DFT results

Ru2Ni (space group #194) was studied in WC, where its density of states within about 0.2 eV of the Fermi energy equals 1.115 states/eV per atom.